Calculated properties

## TiCuAl2 (No. 225)
N12 results
remark: without LO-TO splitting
highest-frequency Γ mode without LO–TO splitting: 268 1/cm

## Ti2CO (No. 123)
MACE-MPA-0 (machine-learned potential) results
remark: without LO-TO splitting
highest-frequency Γ mode without LO–TO splitting: 462 1/cm

## CdSrICl3 (No. 160)
DFT (LDA) results
mh* (harmonic average over directions): 0.847 m_e

## Ti2Se (No. 194)
DFT-r2SCAN results
density of states N(E) averaged over approximately EF ± 0.2 eV: 0.659 states/eV per atom